With ωB97M-V//r2SCAN+rVV10, we obtain for the reaction HfH3* + F* → Hf vacancy + HfH3F(g) at a top Hf atom (originally bonded to 6 F) on non-crystalline HfOF2 (A = 1.39 nm² per surface cell) (remark: not checked against measurements; one site of one small amorphous model) an energy change on desorption of the etch product of 4.04 eV. Calculations on the reaction AlCl3(DME)* + 3 H* (on O) → Al vacancy holding 3 H + AlCl3(DME)(g) (DME = 1,2-dimethoxyethane) at a top Al atom (originally bonded to 3 O) on α-Al2O3 (0001), clean surface (A = 1.37 nm² per surface cell) with RPBE//r2SCAN+rVV10 (remark: not checked against measurements; a state may be metastable) yield an energy change on desorption of the etch product of 1.40 eV.